Calculated properties

a-InGaZnO4, H atom (neighbours Zn at 1.76 Å (which has 4 O); nearest O at 2.40 and 2.43 Å) with the most spin in its sphere at interstitial H (charge 0; as H on metal; nearest metals Zn at 1.8 Å, Zn at 2.4 Å, Ga at 2.4 Å, In at 2.5 Å and In at 2.9 Å) / DFT (r2SCAN) (remark: a learned potential made the glass; this form is never the stable one in HSE06) / l = 0 component of the spin population in the atom's PAW augmentation sphere 0.240 electrons